Simulation summary

| compound | symmetry | functional | formation energy [eV/atom] |
|---|---|---|---|
| tetragonal BaAlRhO₄ | P4/nmm, no. 129 | r2SCAN meta-GGA | -2.29 |